Simulation summary

Task: estimate the PBEsol result for TiNbMoC2 (space group R3m).
Answer: N(E) within ~0.2 eV of E_F 0.355 states/eV per atom, G_Hill 138.4 GPa, E_Hill 349.2 GPa, elastic stiffness coefficient c11 471.3 GPa, elastic stiffness coefficient c12 101.2 GPa and elastic stiffness coefficient c13 151.8 GPa

Task: estimate the PBEsol result for L10 PtZn (at 5 GPa).
Answer: computed energy gap 0.00 eV

Q: What does HSE06 give for zinc(II) selenide?
A: The computed energy gap is 2.51 eV.
As measured, ZnSe (F-43m) has a band gap of 2.7 eV (p-type).

Q: What does r²SCAN give for β-molybdenum monoboride (space group Cmcm)?
A: The room-temperature resistivity is 12.8 μΩ cm.
Experimentally, it has a resistivity of 25 μΩ cm (β, 298 K).